DFT results

| formula | symmetry | case | theory | result |
|---|---|---|---|---|
| BaCu intermetallic | #194 | +3.6% biaxial strain in the (11-20) plane | DFT (PBE) | density of states within about 0.2 eV of the Fermi level 0.710 states/eV per atom; energy relative to the unstrained cell 9.309 meV/atom; mean in-plane stress, positive in tension 1.077 GPa |
| Mn₆RuPd intermetallic | #187 | +1.5% biaxial strain in the (0001) plane | SCAN | density of states within about 0.2 eV of the Fermi level 1.115 states/eV per atom |